{"formula": "ThOSe", "sg": "P4/nmm", "case": "(001) surface", "xc": "r2SCAN+rVV10", "electron affinity χ from a semilocal functional [eV]": 5.03, "semilocal ionisation potential IP = E_vac − EV [eV]": 6.20}